## AgBC$_4$N$_4$ (silver tetracyanoborate) (P-43m), molybdenum substituting for silver, 1-in-4 replacement
PBEsol+DMFT results
largest local d moment surviving at long times in the paramagnet: 0.617 μB
largest unscreened (instantaneous) d-shell local moment: 1.518 μB

## C38-type manganese aluminum germanide
PBEsol+DMFT results
largest local d moment surviving at long times in the paramagnet: 1.792 μB
largest unscreened (instantaneous) d-shell local moment: 2.486 μB

## epsilon-Fe$_5$Al$_8$
PBEsol+DMFT results
largest local d moment surviving at long times in the paramagnet: 1.294 μB
largest unscreened (instantaneous) d-shell local moment: 2.047 μB

## VMnAl$_2$ (F-43m), (110) surface, 4.1 Å slab
PBEsol+DMFT results
largest local d moment surviving at long times in the paramagnet: 3.321 μB
largest unscreened (instantaneous) d-shell local moment: 3.511 μB

## 1T-NbSe2 (P-3m1)
PBEsol+DMFT results
largest local d moment surviving at long times in the paramagnet: 0.153 μB
largest unscreened (instantaneous) d-shell local moment: 1.707 μB
quasiparticle mass enhancement factor m*/m$_b$: 1.123

## CoSO4 (Pnma), F substituting for O (3-fold site), 1 in 32
PBEsol+DMFT results
remark: not the ground state
largest local d moment surviving at long times in the paramagnet: 2.884 μB
largest unscreened (instantaneous) d-shell local moment: 2.905 μB

## CrZn$_6$ (I4/mmm), indium substituting for zinc (site 1 of 2), 1-in-24 replacement
PBEsol+DMFT results
largest local d moment surviving at long times in the paramagnet: 0.877 μB
largest unscreened (instantaneous) d-shell local moment: 2.200 μB

## MnAu4Al2 (I4/mmm), neutral Mn interstitial, 28-atom cell
PBEsol+DMFT results
largest local d moment surviving at long times in the paramagnet: 3.739 μB
largest unscreened (instantaneous) d-shell local moment: 3.832 μB